## GaSiTe (R-3m)
r2SCAN+rVV10 results
mean Bader charge (Ga): 0.51 e
mean Bader charge (Si): -0.01 e
mean Bader charge (Te): -0.49 e

## CrVO4 (Pmn21)
r2SCAN+U results
mean Bader charge (Cr): 1.94 e
mean Bader charge (V): 2.37 e
mean Bader charge (O): -1.08 e

## Sc5Hf3N8 (R-3m)
r2SCAN results
mean Bader charge (Sc): 1.80 e
mean Bader charge (Hf): 2.20 e
mean Bader charge (N): -1.95 e

## Mn3Pd2Au6 (C2/m)
r2SCAN results
mean Bader charge (Mn): 1.06 e
mean Bader charge (Pd): -0.12 e
mean Bader charge (Au): -0.49 e